First-principles data

Task: estimate the r2SCAN result for Y2AlGe2 (space group P4/mbm).
Answer: formation energy from the elements -0.80 eV atom⁻¹

Q: What does r2SCAN give for TaRh2B2 (space group Cc)?
A: The formation energy from the elements is -0.62 eV atom⁻¹.

Q: What does r2SCAN give for Be3AlN3 (space group R3m)?
A: The formation energy from the elements is -1.25 eV atom⁻¹.

Task: estimate the r2SCAN result for La2Al3Ge4 (space group Cmce).
Answer: formation energy from the elements -0.54 eV atom⁻¹

Task: estimate the PBEsol result for Sb5Te4 (space group C2/m).
Answer: formation energy from the elements -0.06 eV atom⁻¹

Q: What does r2SCAN give for Hg2Nb2O7 (space group I41md)?
A: The formation energy from the elements is -2.00 eV atom⁻¹.

Task: estimate the r2SCAN+rVV10 result for Na2TeO3 (space group P21/c).
Answer: formation energy from the elements -1.67 eV atom⁻¹
As measured, it has a formation enthalpy of -1003 kJ/mol.

Q: What does r2SCAN give for Rh2Th3B2N3 (space group I4/mmm)?
A: The formation energy from the elements is -1.33 eV atom⁻¹.

Q: What does r2SCAN give for BaSr (space group Pm-3m)?
A: The formation energy from the elements is 0.02 eV atom⁻¹.

Task: estimate the r2SCAN result for Lu3Ni4Ir2B3 (space group C2).
Answer: formation energy from the elements -0.67 eV atom⁻¹

Q: What does r2SCAN give for double perovskite Ba2LuTaO6?
A: The formation energy from the elements is -3.49 eV atom⁻¹.

Task: estimate the r2SCAN+rVV10 result for CsBOS (space group Cmc21).
Answer: formation energy from the elements -1.77 eV atom⁻¹

Q: What does r2SCAN give for CaAlB4 (space group P6/mmm)?
A: The formation energy from the elements is -0.20 eV atom⁻¹.

Q: What does r2SCAN+rVV10 give for AlC2O3 (space group C2/m)?
A: The formation energy from the elements is -1.54 eV atom⁻¹.

Q: What does PBEsol give for Na6As (space group R-3m)?
A: The formation energy from the elements is -0.14 eV atom⁻¹.

Task: estimate the r2SCAN result for Ca2AlNbO6 (space group R-3).
Answer: formation energy from the elements -3.28 eV atom⁻¹